Relaxed structures from a DFT study of interstitial Mn inside the layer in free-standing monolayer 2H-MoTe2

They can include metastable forms and reference structures, such as a clean host or a free molecule. Learned potentials proposed many of the starting structures, and made any amorphous part.

A slab (MnMo81Te162, charge -1, net moment 4 μB), relaxed in r2SCAN+rVV10:
244
Lattice="31.8562 0 0 -15.9281 27.5883 0 0 0 20" pbc="T T F"
Te -1.771 5.296 8.093
Te -14.018 26.477 8.094
Te 10.479 26.479 8.095
Te 3.56 2.003 8.221
Te 7.097 2.035 8.199
Te 10.627 2.039 8.204
Te 14.159 2.04 8.204
Te 17.69 2.039 8.205
Te 21.22 2.036 8.201
Te 24.757 2.005 8.221
Te 1.753 5.148 8.218
Te 5.301 5.102 8.214
Te 8.849 5.106 8.206
Te 12.389 5.107 8.203
Te 15.928 5.107 8.204
Te 19.467 5.106 8.206
Te 23.015 5.102 8.215
Te 26.561 5.146 8.218
Te 3.546 8.195 8.198
Te 7.079 8.173 8.206
Te 10.618 8.172 8.204
Te 14.158 8.171 8.204
Te 17.698 8.172 8.204
Te 21.237 8.173 8.206
Te 24.77 8.194 8.199
Te -3.551 8.251 8.211
Te 0.01 8.253 8.209
Te 5.311 11.25 8.205
Te 8.849 11.238 8.204
Te 12.388 11.236 8.204
Te 15.928 11.236 8.204
Te 19.467 11.238 8.205
Te 23.005 11.249 8.206
Te -5.315 11.276 8.203
Te -1.77 11.289 8.194
Te 1.775 11.277 8.203
Te -7.081 14.319 8.201
Te -3.54 14.329 8.203
Te 0.001 14.33 8.203
Te 3.541 14.32 8.201
Te 7.078 14.306 8.204
Te 10.618 14.3 8.204
Te 14.158 14.3 8.206
Te 17.698 14.3 8.204
Te 21.238 14.305 8.204
Te -8.842 17.367 8.201
Te -5.305 17.377 8.202
Te -1.769 17.382 8.201
Te 1.766 17.377 8.203
Te 5.303 17.367 8.201
Te 8.844 17.364 8.208
Te 12.388 17.362 8.204
Te 15.929 17.362 8.204
Te 19.472 17.363 8.208
Te -10.598 20.417 8.2
Te -7.065 20.428 8.204
Te -3.534 20.435 8.201
Te -0.004 20.436 8.201
Te 3.527 20.429 8.205
Te 7.058 20.418 8.201
Te 10.608 20.417 8.198
Te 14.158 20.432 8.222
Te 17.709 20.416 8.198
Te -12.35 23.461 8.223
Te -8.817 23.479 8.196
Te -5.294 23.492 8.201
Te -1.769 23.497 8.203
Te 1.756 23.493 8.202
Te 5.279 23.481 8.197
Te 8.811 23.462 8.223
Te 12.365 23.484 8.203
Te 15.951 23.483 8.203
Te -10.553 26.537 8.202
Te 7.016 26.539 8.204
Te -7.049 26.553 8.203
Te -3.53 26.561 8.2
Te -0.008 26.561 8.2
Te 3.511 26.553 8.204
Te 0.016 2.067 8.271
Te 28.301 2.069 8.273
Te 14.159 26.538 8.284
Mn 30.088 1.027 10.003
Mo 5.335 3.044 9.998
Mo 22.983 3.044 9.999
Mo 1.83 3.103 9.999
Mo 8.86 3.059 9.997
Mo 12.392 3.063 9.998
Mo 15.925 3.064 9.998
Mo 19.457 3.059 9.999
Mo 26.487 3.103 10
Mo -1.769 3.464 10.001
Mo 7.079 6.129 9.997
Mo 10.621 6.129 9.997
Mo 14.158 6.128 9.998
Mo 17.695 6.129 9.998
Mo 21.236 6.129 9.999
Mo -3.496 6.212 9.999
Mo -0.048 6.216 9.999
Mo 3.54 6.164 9.998
Mo 24.777 6.163 9.999
Mo -5.336 9.244 9.999
Mo 1.795 9.244 9.998
Mo 5.313 9.208 9.998
Mo 8.851 9.196 9.997
Mo 12.388 9.193 9.998
Mo 15.927 9.193 9.998
Mo 19.465 9.196 9.998
Mo 23.003 9.207 9.999
Mo -1.769 9.274 9.998
Mo -7.085 12.286 9.999
Mo -3.538 12.295 9.999
Mo -0.002 12.295 9.999
Mo 3.546 12.287 9.998
Mo 7.082 12.265 9.998
Mo 10.62 12.258 9.998
Mo 14.158 12.256 9.998
Mo 17.696 12.258 9.998
Mo 21.234 12.265 9.999
Mo -8.848 15.331 9.999
Mo -5.312 15.34 9.999
Mo -1.77 15.348 9.999
Mo 1.772 15.34 9.999
Mo 5.308 15.331 9.999
Mo 8.848 15.32 9.999
Mo 12.386 15.321 9.999
Mo 15.93 15.321 9.999
Mo 19.468 15.32 9.999
Mo -10.605 18.382 9.999
Mo -7.074 18.388 9.999
Mo -3.537 18.398 9.999
Mo -0.002 18.398 9.999
Mo 3.535 18.389 9.999
Mo 7.066 18.382 9.999
Mo 10.618 18.382 10
Mo 14.158 18.375 10
Mo 17.698 18.382 9.999
Mo -8.831 21.445 9.999
Mo 5.293 21.446 10
Mo 8.83 21.409 10
Mo 12.358 21.448 10
Mo 15.959 21.447 10
Mo 19.487 21.408 9.999
Mo -5.297 21.452 9.999
Mo -1.769 21.455 9.999
Mo 1.759 21.453 9.999
Mo 14.158 24.43 10.001
Mo -14.123 24.517 10
Mo -10.561 24.497 9.999
Mo -7.057 24.505 9.998
Mo -3.533 24.52 9.998
Mo -0.006 24.52 9.999
Mo 3.519 24.506 9.999
Mo 7.024 24.498 10
Mo 10.583 24.519 10.001
Mo -15.589 27.414 10.001
Mo 12.052 27.414 10.002
Mo -12.344 27.488 9.999
Mo 8.807 27.494 10.001
Mo -8.804 27.58 9.998
Mo -5.288 27.581 9.998
Mo -1.769 27.582 9.998
Mo 1.75 27.581 9.999
Mo 5.265 27.582 9.999
Te 0.017 2.069 11.729
Te 28.301 2.069 11.729
Te 14.16 26.538 11.719
Te 3.561 2.003 11.776
Te 7.097 2.036 11.796
Te 10.627 2.039 11.792
Te 14.158 2.041 11.791
Te 17.69 2.039 11.792
Te 21.219 2.037 11.798
Te 24.756 2.006 11.78
Te 1.754 5.149 11.778
Te 5.301 5.102 11.782
Te 8.849 5.106 11.789
Te 12.389 5.107 11.791
Te 15.927 5.107 11.792
Te 19.467 5.106 11.791
Te 23.014 5.103 11.783
Te 26.56 5.147 11.781
Te 3.547 8.195 11.797
Te 7.079 8.173 11.789
Te 10.618 8.171 11.791
Te 14.158 8.171 11.791
Te 17.697 8.172 11.792
Te 21.237 8.173 11.791
Te 24.769 8.195 11.798
Te -3.551 8.252 11.787
Te 0.01 8.253 11.788
Te 5.312 11.249 11.791
Te 8.849 11.237 11.791
Te 12.388 11.235 11.792
Te 15.928 11.235 11.792
Te 19.467 11.238 11.792
Te 23.005 11.249 11.792
Te -5.315 11.276 11.795
Te -1.77 11.288 11.803
Te 1.775 11.276 11.794
Te -7.081 14.319 11.796
Te -3.54 14.329 11.795
Te 0.001 14.329 11.795
Te 3.541 14.319 11.796
Te 7.078 14.305 11.793
Te 10.618 14.3 11.793
Te 14.158 14.299 11.791
Te 17.698 14.3 11.793
Te 21.238 14.305 11.793
Te -8.842 17.367 11.796
Te -5.305 17.377 11.795
Te -1.77 17.382 11.796
Te 1.766 17.377 11.795
Te 5.303 17.367 11.797
Te 8.844 17.363 11.79
Te 12.388 17.362 11.795
Te 15.929 17.362 11.795
Te 19.473 17.363 11.79
Te -10.597 20.417 11.798
Te -7.065 20.428 11.793
Te -3.534 20.435 11.796
Te -0.004 20.436 11.797
Te 3.526 20.429 11.794
Te 7.058 20.417 11.799
Te 10.608 20.416 11.802
Te 14.158 20.431 11.778
Te 17.709 20.415 11.801
Te -12.349 23.461 11.776
Te -8.816 23.48 11.802
Te -5.294 23.493 11.795
Te -1.769 23.497 11.794
Te 1.755 23.493 11.796
Te 5.278 23.481 11.803
Te 8.811 23.462 11.778
Te 12.365 23.483 11.799
Te 15.952 23.483 11.798
Te -10.552 26.537 11.796
Te 7.015 26.539 11.796
Te -7.049 26.553 11.793
Te -3.53 26.561 11.796
Te -0.009 26.561 11.797
Te 3.51 26.554 11.794
Te -1.77 5.298 11.906
Te -14.015 26.477 11.906
Te 10.478 26.478 11.907

A slab (MnMo36Te72, charge -2, net moment 3 μB), relaxed in rev-vdW-DF2:
109
Lattice="21.2289 0 0 -10.6145 18.3848 0 0 0 20" pbc="T T F"
Te -1.763 5.267 8.064
Te -8.711 17.277 8.07
Te 5.169 17.281 8.07
Te 3.549 2.018 8.189
Te 7.084 2.035 8.19
Te 10.613 2.035 8.193
Te 14.153 2.008 8.204
Te 1.756 5.122 8.196
Te 5.298 5.096 8.201
Te 8.85 5.105 8.197
Te 12.401 5.096 8.201
Te 15.942 5.127 8.192
Te -3.544 8.212 8.203
Te 0.014 8.214 8.202
Te 3.546 8.174 8.19
Te 7.083 8.165 8.191
Te 10.615 8.166 8.194
Te 14.152 8.175 8.189
Te -5.298 11.239 8.181
Te 1.764 11.239 8.178
Te 5.306 11.225 8.19
Te 8.846 11.244 8.202
Te 12.388 11.228 8.19
Te -1.768 11.252 8.183
Te -7.041 14.266 8.193
Te -3.524 14.288 8.182
Te -0.017 14.286 8.183
Te 3.508 14.269 8.206
Te 7.054 14.295 8.187
Te 10.638 14.304 8.201
Te -5.269 17.346 8.205
Te -1.768 17.348 8.179
Te 1.723 17.34 8.19
Te 0.001 2.036 8.277
Te 17.701 2.047 8.276
Te 8.837 17.366 8.275
Mn 19.46 1.017 10.004
Mo 5.316 3.042 10
Mo 12.379 3.044 10
Mo 1.831 3.089 10
Mo 8.846 3.058 10
Mo 15.879 3.104 10
Mo -1.761 3.456 10
Mo 3.533 6.143 10
Mo 7.073 6.123 10
Mo 10.627 6.123 10
Mo 14.166 6.144 10
Mo -3.485 6.164 10
Mo -0.045 6.169 10
Mo -5.322 9.221 10
Mo -1.766 9.236 10
Mo 1.792 9.224 10
Mo 5.317 9.186 10.001
Mo 8.846 9.192 10.001
Mo 12.384 9.189 10
Mo -7.059 12.231 10
Mo 3.523 12.223 10.001
Mo -3.533 12.257 10
Mo 0 12.254 10.001
Mo 7.058 12.254 10.001
Mo 10.633 12.254 10.001
Mo -8.774 15.335 10.001
Mo -5.272 15.29 10
Mo -1.771 15.313 10
Mo 1.727 15.302 10.001
Mo 5.265 15.335 10.001
Mo 8.833 15.253 10.001
Mo -10.285 18.182 10.001
Mo 6.737 18.196 10.001
Mo -7.072 18.327 10
Mo 3.514 18.296 10
Mo -3.502 18.376 10
Mo -0.028 18.37 10
Te 0.002 2.037 11.725
Te 17.7 2.047 11.725
Te 8.837 17.365 11.728
Te 3.549 2.018 11.811
Te 7.083 2.035 11.81
Te 10.613 2.035 11.807
Te 14.153 2.008 11.796
Te 1.756 5.122 11.804
Te 5.298 5.096 11.799
Te 8.85 5.105 11.803
Te 12.401 5.096 11.799
Te 15.942 5.127 11.808
Te -3.544 8.211 11.798
Te 0.014 8.214 11.799
Te 3.546 8.174 11.811
Te 7.083 8.164 11.809
Te 10.615 8.166 11.807
Te 14.152 8.175 11.812
Te -5.298 11.239 11.819
Te 1.764 11.239 11.823
Te 5.306 11.225 11.811
Te 8.846 11.244 11.8
Te 12.388 11.227 11.811
Te -1.768 11.252 11.818
Te -7.041 14.266 11.808
Te -3.524 14.288 11.819
Te -0.017 14.286 11.817
Te 3.508 14.269 11.795
Te 7.054 14.295 11.815
Te 10.639 14.304 11.8
Te -5.269 17.346 11.795
Te -1.768 17.348 11.821
Te 1.723 17.34 11.811
Te -1.763 5.267 11.936
Te -8.711 17.277 11.931
Te 5.169 17.281 11.932

A slab (MnMo81Te162, charge -2, net moment 3 μB), relaxed in r2SCAN+rVV10:
244
Lattice="31.8562 0 0 -15.9281 27.5883 0 0 0 20" pbc="T T F"
Te -1.768 5.287 8.096
Te 12.286 23.447 8.145
Te -13.975 26.496 8.082
Te 10.473 26.463 8.098
Te 3.577 2.018 8.218
Te 7.109 2.039 8.206
Te 10.636 2.04 8.214
Te 14.164 2.04 8.214
Te 17.693 2.037 8.212
Te 21.222 2.031 8.206
Te 24.762 1.992 8.227
Te 1.757 5.145 8.225
Te 5.308 5.108 8.22
Te 8.855 5.11 8.214
Te 12.395 5.11 8.213
Te 15.933 5.109 8.214
Te 19.473 5.105 8.215
Te 23.021 5.097 8.221
Te 26.569 5.137 8.222
Te -3.547 8.248 8.215
Te 0.01 8.25 8.214
Te 3.546 8.196 8.204
Te 7.081 8.177 8.214
Te 10.622 8.176 8.214
Te 14.162 8.176 8.214
Te 17.701 8.175 8.214
Te 21.241 8.173 8.215
Te 24.774 8.19 8.206
Te 5.309 11.248 8.213
Te 8.85 11.24 8.213
Te 12.391 11.242 8.213
Te 15.93 11.243 8.215
Te 19.468 11.243 8.213
Te 23.006 11.25 8.213
Te -5.315 11.275 8.21
Te -1.771 11.29 8.2
Te 1.773 11.275 8.21
Te -7.08 14.318 8.208
Te -3.541 14.327 8.21
Te -0.003 14.326 8.21
Te 3.535 14.314 8.208
Te 7.072 14.3 8.211
Te 10.616 14.304 8.214
Te 14.158 14.31 8.214
Te 17.697 14.312 8.212
Te 21.237 14.311 8.215
Te -8.84 17.368 8.208
Te -5.304 17.373 8.211
Te -1.772 17.376 8.209
Te 1.759 17.369 8.21
Te 5.29 17.358 8.208
Te 8.829 17.354 8.213
Te 12.382 17.37 8.209
Te 15.925 17.385 8.218
Te 19.47 17.375 8.213
Te -10.593 20.421 8.216
Te -7.057 20.423 8.209
Te -3.531 20.429 8.208
Te -0.009 20.427 8.209
Te 3.514 20.418 8.211
Te 7.037 20.404 8.203
Te 10.579 20.399 8.204
Te 17.706 20.442 8.199
Te 14.143 20.46 8.23
Te -12.311 23.462 8.199
Te -8.794 23.476 8.199
Te -5.282 23.486 8.21
Te -1.767 23.49 8.211
Te 1.748 23.485 8.208
Te 5.259 23.468 8.199
Te 8.78 23.451 8.229
Te -10.53 26.536 8.218
Te 3.507 26.547 8.212
Te 7.006 26.527 8.204
Te -7.032 26.55 8.208
Te -3.521 26.558 8.208
Te -0.006 26.557 8.209
Te 28.31 2.044 8.275
Te 0.025 2.066 8.263
Te 15.956 23.548 8.272
Te 14.179 26.503 8.303
Mn 30.11 0.998 9.996
Mo 22.985 3.038 10.003
Mo 1.837 3.096 10
Mo 5.346 3.053 10.003
Mo 8.869 3.064 10.005
Mo 12.4 3.066 10.006
Mo 15.93 3.064 10.006
Mo 19.461 3.057 10.005
Mo 26.496 3.091 10
Mo -1.764 3.448 9.998
Mo 7.086 6.134 10.005
Mo 10.627 6.133 10.006
Mo 14.163 6.132 10.007
Mo 17.701 6.131 10.006
Mo 21.243 6.127 10.005
Mo -3.489 6.21 10.001
Mo -0.05 6.214 10.001
Mo 3.544 6.169 10.003
Mo 24.784 6.158 10.003
Mo -5.331 9.241 10.004
Mo 1.794 9.243 10.004
Mo 5.312 9.208 10.005
Mo 8.853 9.199 10.006
Mo 12.393 9.199 10.007
Mo 15.932 9.198 10.007
Mo 19.469 9.199 10.006
Mo 23.008 9.206 10.005
Mo -1.768 9.275 10.003
Mo -7.084 12.286 10.006
Mo -3.538 12.294 10.005
Mo -0.004 12.294 10.006
Mo 3.542 12.283 10.006
Mo 7.079 12.263 10.006
Mo 10.619 12.261 10.006
Mo 14.159 12.264 10.007
Mo 17.699 12.267 10.006
Mo 21.236 12.267 10.006
Mo -8.844 15.333 10.006
Mo -5.311 15.336 10.007
Mo -1.772 15.344 10.007
Mo 1.767 15.335 10.007
Mo 5.3 15.324 10.007
Mo 8.838 15.315 10.006
Mo 12.385 15.328 10.006
Mo 15.929 15.332 10.006
Mo 19.466 15.331 10.006
Mo -10.602 18.377 10.005
Mo -7.07 18.387 10.007
Mo -3.535 18.393 10.007
Mo -0.007 18.391 10.007
Mo 3.523 18.38 10.007
Mo 7.05 18.372 10.006
Mo 10.599 18.367 10.005
Mo 14.141 18.395 10.004
Mo 17.707 18.405 10.004
Mo -12.367 21.431 10.003
Mo -8.811 21.445 10.005
Mo -5.29 21.444 10.007
Mo -1.769 21.448 10.007
Mo 1.75 21.445 10.007
Mo 5.276 21.434 10.006
Mo 8.8 21.393 10.004
Mo 15.958 21.448 10.002
Mo 12.312 21.454 10.002
Mo 13.982 24.355 10
Mo -10.539 24.474 10.003
Mo -7.04 24.503 10.005
Mo -3.523 24.516 10.007
Mo -0.007 24.514 10.007
Mo 3.508 24.496 10.006
Mo 6.995 24.49 10.004
Mo 10.561 24.495 10.001
Mo -13.992 24.57 10.001
Mo 12.053 27.396 9.998
Mo -15.517 27.454 9.998
Mo -12.318 27.521 10.001
Mo 8.796 27.475 10.001
Mo -8.776 27.584 10.004
Mo -5.276 27.578 10.006
Mo -1.764 27.58 10.007
Mo 1.75 27.579 10.006
Mo 5.264 27.576 10.004
Te 28.312 2.043 11.721
Te 0.023 2.065 11.733
Te 15.955 23.551 11.73
Te 14.179 26.505 11.693
Te 3.575 2.017 11.785
Te 7.107 2.038 11.801
Te 10.634 2.04 11.798
Te 14.164 2.04 11.799
Te 17.694 2.038 11.8
Te 21.224 2.031 11.802
Te 24.764 1.992 11.776
Te 1.756 5.143 11.777
Te 5.306 5.107 11.786
Te 8.854 5.109 11.797
Te 12.394 5.11 11.8
Te 15.933 5.109 11.799
Te 19.474 5.105 11.796
Te 23.023 5.096 11.786
Te 26.57 5.135 11.78
Te -3.546 8.246 11.791
Te 0.009 8.247 11.792
Te 3.544 8.194 11.804
Te 7.08 8.176 11.797
Te 10.622 8.176 11.799
Te 14.162 8.176 11.799
Te 17.702 8.175 11.799
Te 21.242 8.172 11.796
Te 24.775 8.189 11.802
Te 5.309 11.246 11.799
Te 8.85 11.24 11.8
Te 12.39 11.242 11.8
Te 15.93 11.243 11.798
Te 19.468 11.243 11.799
Te 23.006 11.248 11.798
Te -5.315 11.273 11.8
Te -1.771 11.287 11.81
Te 1.773 11.273 11.8
Te -7.081 14.317 11.804
Te -3.541 14.325 11.803
Te -0.003 14.324 11.803
Te 3.535 14.313 11.805
Te 7.072 14.3 11.801
Te 10.617 14.304 11.799
Te 14.158 14.311 11.798
Te 17.696 14.312 11.8
Te 21.237 14.311 11.797
Te -8.841 17.368 11.805
Te -5.305 17.373 11.803
Te -1.772 17.375 11.806
Te 1.759 17.369 11.805
Te 5.291 17.358 11.805
Te 8.83 17.355 11.798
Te 12.382 17.371 11.801
Te 15.924 17.386 11.791
Te 19.469 17.376 11.798
Te -10.594 20.422 11.794
Te -7.058 20.424 11.804
Te -3.532 20.429 11.806
Te -0.009 20.428 11.806
Te 3.515 20.419 11.802
Te 7.039 20.405 11.807
Te 10.58 20.401 11.803
Te 17.705 20.444 11.807
Te 14.144 20.462 11.776
Te -12.313 23.463 11.806
Te -8.796 23.477 11.81
Te -5.284 23.487 11.803
Te -1.767 23.491 11.804
Te 1.75 23.486 11.805
Te 5.261 23.469 11.811
Te 8.782 23.452 11.776
Te -10.532 26.536 11.787
Te 3.509 26.548 11.798
Te 7.009 26.528 11.802
Te -7.034 26.551 11.803
Te -3.522 26.558 11.805
Te -0.006 26.557 11.805
Te -1.768 5.283 11.904
Te 12.288 23.449 11.857
Te -13.978 26.498 11.918
Te 10.476 26.465 11.902
